DFT results

| formula | space group | functional | calculated band-gap energy [eV] |
|---|---|---|---|
| ordered Mg0.4Zn0.6Se0.6Te0.4 | R3m, no. 160 | GW (G₀W₀@r2SCAN) | 1.83 |